dehydrated a-SiO2 surface carrying free OH groups (1.4 per nm²) alongside strained, exposed Si atoms, C atom (bonded to N and 3 C; one of 2 alike) of intact adsorbed SiH2(NHtBu)2, adsorbed at an areal density of 0.69/nm² / PBEsol ΔSCF on r2SCAN+rVV10 geometries (remark: its lab check passed, but had no case like this; one small patch, and a learned potential made the glass; the surface is metastable, as it has a lower form) / core-level C 1s binding energy (from the vacuum level of the adsorbate-free surface, calibrated to one measured line) 292.47 eV
bare (110)-oriented tungsten surface, C atom (bonded to 3 H and Al, and to W of the surface) of intact adsorbed AlMe2(OiPr), adsorbed at an areal density of 0.88/nm² / PBEsol ΔSCF on r2SCAN+rVV10 geometries (remark: its lab check passed, but had no case like this; at best metastable, as a reacted form is lower) / core-level C 1s binding energy (from the Fermi level, calibrated to one measured line) 283.54 eV
surface-hydroxylated m-ZrO2(-111) (4.5 OH_br/nm²), C atom (in C10H31N5Ta; bonded to 3 H and N; one of 10 alike) of reacted Ta(NMe2)5 (turned into C10H31N5Ta (with H from the slab, on O)), adsorbed at an areal density of 0.75/nm² / r2SCAN ΔSCF on r2SCAN+rVV10 geometries (remark: its lab check passed, but had no case like this; other products may be lower) / core-level C 1s binding energy (from the vacuum level of the adsorbate-free surface, calibrated to one measured line) 290.43 eV
surface-hydroxylated m-HfO2(-111) (2.3 OH_t and 2.3 OH_br per nm²), C atom (in C8H10O2Ru; bonded to O and Ru; one of 2 alike) of the adsorbed product of the step Ru(dmbd)(CO)3 → Ru(dmbd)(CO)2* + CO (dmbd = 2,3-dimethylbutadiene), adsorbed at an areal density of 0.76/nm² / PBEsol ΔSCF on r2SCAN+rVV10 geometries (remark: its lab check passed, but had no case like this; the product may have lower forms) / core-level C 1s binding energy (from the vacuum level of the adsorbate-free surface, calibrated to one measured line) 291.81 eV
β-Si3N4(0001) with 6.0 OH and 6.0 NH per nm², C atom (in C16H40N4Ta, which has no bond to the surface; bonded to 3 H and C; one of 9 alike) of reacted Ta(NtBu)(NEt2)3 (turned into C16H40N4Ta (with H from the slab, with no bond to the surface)), coverage 0.67 per nm² / PBEsol ΔSCF on r2SCAN+rVV10 geometries (remark: its lab check passed, but had no case like this; the surface is metastable, as it has a lower form; other products may be lower) / core-level C 1s binding energy (from the vacuum level of the adsorbate-free surface, calibrated to one measured line) 290.81 eV
bare (0001)-oriented ruthenium surface, C atom (bonded to H, 2 C and Co; C-C 1.42 to 1.43 Å, C-Co 2.09 Å; one of 5 alike) of intact adsorbed CoCp2, adsorbed at an areal density of 0.99/nm² / r2SCAN ΔSCF on r2SCAN+rVV10 geometries (remark: its lab check passed, but had no case like this; may be in another magnetic state; a charge-transfer final state, so the main line may lie higher) / core-level C 1s binding energy (from the Fermi level, calibrated to one measured line) 284.20 eV
clean anatase TiO2(101), C atom (bonded to 3 H and C; one of 2 alike) of intact adsorbed acetylacetone (enol), adsorbed at an areal density of 0.86/nm² / HSE06 ΔSCF on r2SCAN+rVV10 geometries / core-level C 1s binding energy (from the vacuum level of the adsorbate-free surface, calibrated to one measured line) 290.91 eV
amorphous Al2O3 with 7.2 OH per nm², C atom (bonded to 3 H and O) of intact adsorbed Hf(MeCp)2Me(OMe), coverage 0.45 per nm² / r2SCAN ΔSCF on r2SCAN+rVV10 geometries (remark: its lab check passed, but had no case like this; one small patch, and a learned potential made the glass; the surface is metastable, as it has a lower form; a bond of the surface opens) / core-level C 1s binding energy (from the vacuum level of the adsorbate-free surface, calibrated to one measured line) 291.43 eV